non-crystalline InGaZnO₄, O atom (neighbours Zn at 1.97 Å (which has 4 O), Ga at 2.01 Å (6 O), In at 2.11 Å (5 O), In at 2.54 Å (5 O)), pristine structure from quench run 5, 1 eV line broadening, absolute energy scale set by the measured peak of ZnO by r²SCAN with a full core hole (remark: such values missed their lab check; a learned potential made the glass) → photon energy at which the O K-edge absorption cross section first reaches 0.25 Mb 531.72 eV, O K-edge absorption centroid position in the 528–548 eV window 538.41 eV, position of the 1st of 5 absorption peaks at the O K edge 533.0 eV, E_peak (O K-edge XAS, 2nd of 5 peaks) 534.9 eV, hν at O K-edge XAS peak 3 of 5 538.5 eV, O K-edge NEXAFS peak position (4th of 5) 543.6 eV